Relaxed structures from a DFT study of a free-standing (-111) film of 5 cation layers cut from monoclinic (P21/c) Hf0.5Zr0.5O2; Hf and Zr in alternate planes, with 1 NH3 taken up on each face per 44 Å² cell

They can include metastable forms, forms that only their symmetry keeps from distorting, and reference structures, such as a clean host or a free molecule. Many lattices were held, and may come from another functional. Learned potentials proposed many of the starting structures, and made any amorphous part.

A film (6 H, 10 Hf, 2 N, 40 O and 10 Zr atoms), relaxed in r2SCAN+rVV10:
68
Lattice="6.7262 0 0 3.2387 6.5365 0 0 0 32" pbc="T T F"
H 1.202 1.208 7.001
H 2.821 1.524 7.003
N 1.96 1.622 7.531
H 1.784 2.639 7.654
O 8.492 4.309 8.447
O 5.531 3.553 8.875
O 0.141 0.204 9.063
Zr 3.511 4.535 9.395
O 3.961 0.039 9.451
Hf 5.347 1.624 9.683
O 3.414 2.482 9.681
Zr 2.037 0.924 9.802
Hf 7.092 4.534 9.904
O 7.315 2.379 10.402
O 5.156 5.487 10.579
O 8.976 4.779 10.932
O 5.153 1.772 11.64
O 2.353 1.16 11.994
O 6.852 4.291 12.17
Zr 7.106 2.089 12.521
O 0.199 0.048 12.742
Hf 5.361 5.67 12.755
O 4.045 4.089 12.935
Zr 8.823 5.029 12.954
Hf 3.837 2.088 13.218
O 7.316 6.435 13.546
O 1.884 3.008 13.742
O 5.766 2.277 14.08
O 5.156 5.957 14.784
O 9.087 5.248 15.176
O 3.609 1.855 15.342
Zr 7.09 6.17 15.686
O 6.925 4.142 15.895
Hf 2.121 3.251 15.953
O 7.544 1.667 16.13
Zr 5.602 2.576 16.095
Hf 3.866 6.19 16.362
O 4.093 3.987 16.706
O 5.376 0.577 16.891
O 5.779 6.378 17.25
O 1.934 3.511 17.965
O 5.852 2.816 18.326
O 3.624 5.942 18.497
Zr 3.879 3.735 18.836
Hf 5.628 0.797 19.088
O 3.699 1.721 19.103
Zr 2.358 0.158 19.291
O 7.538 5.759 19.27
Hf 7.342 3.733 19.535
O 0.848 1.549 19.877
O 5.386 4.662 20.074
O 2.54 4.042 20.409
O 5.451 0.992 21.105
O 2.571 0.324 21.475
O 7.118 3.453 21.653
Zr 7.33 1.278 22.177
Hf 5.682 4.886 22.237
O 4.318 3.307 22.311
Zr 2.376 4.192 22.383
Hf 4.181 1.266 22.614
O 3.789 5.755 22.642
O 7.54 5.643 22.995
O 2.214 2.249 23.189
O 5.918 1.49 23.604
H 5.896 3.159 24.365
N 5.735 4.181 24.466
H 4.87 4.304 24.98
H 6.491 4.597 24.999
